With PET-MAD-S 1.6+D3(BJ) (machine-learned potential), we obtain for ordered Sr0.75Ca0.25Se2 (P2, monoclinic) (uniaxial strain ε = +2.4% along [001]) a volume per atom of 28 Å³ per atom.
With r²SCAN+D3(BJ), we obtain for LiKO (Cmce, orthorhombic) ([100], [010] shear strain component = +2.25%) a strain energy of 0.176 meV per atom and a shearing stress (τ) of 0.164 GPa.